DFT results

Ti substituting for Al at the coincidence interface of Al3Sc(111) with Ti(0001), one solute atom per 0.87 nm², matched at 1:4 surface cells, rotated by 0°, Ti strained by -1.6% and -1.6%
functional: RPBE
remark: not checked against measurements; an idealized interface, with no sites tried inside the Ti
minimum segregation energy over all sites, relative to a substitutional site in bulk Al$_{3}$Sc (negative if bound): -0.01 eV